## MgAl$_{2}$H$_{8}$, V$_{Al}^{×}$ defect in a sheet, relative to the pure elements, supercell of 44 atoms
PBE+D3(BJ) results
remark: doubtful: it includes the strain energy of another functional's geometry
defect formation enthalpy ΔH$_{f}$: 6.31 eV